## tetragonal BaTiN₂ [P4/nmm]
GGA-PBEsol results
calculated energy gap: 0.5 eV

## Ta2NbCo6Ga3 [Immm]
DFT-LDA results
remark: doubtful: it includes the strain energy of another functional's geometry
E_form: -0.4 eV atom⁻¹

## tetragonal KCuO [I4/mmm], +3% (001) biaxial strain, out-of-plane dimension fixed
DD-r2SCANH results
calculated direct gap Eg,dir: 3.922 eV

## rhombohedral Sc₂SiGeS₆ [R3], at the lattice parameters of Sc₂SiGeSe₆
r2SCAN+D3(BJ) results
calculated energy gap: 1.6 eV